DFT results

HSE06 gives tetragonal intermetallic Ru7Ir (P4/mmm, tetragonal) (remark: doubtful: it includes the strain energy of another functional's geometry) a formation energy of 0.4 eV per atom.